PBE+U predicts that NaNiTiO4 [Imma] has a formation energy of -2.23 eV per atom.

LDA (VWN) predicts that CaFCl [F-43m] has a calculated smallest direct gap of 6.029 eV.